Computed values

Task: estimate the DFT-r2SCAN result for RbBO2 in R-3c.
Answer: ionisation energy of a hydrogen-like donor 363.45 meV, aB* of a hydrogen-like donor 4.0 Å and ε_static (point-charge screening) 5.7

Task: estimate the r2SCAN+rVV10 result for AlCdCuTe3 in Cm.
Answer: ionisation energy of a hydrogen-like donor 15.9 meV, aB* of a hydrogen-like donor 42.5 Å and ε_static (point-charge screening) 10.6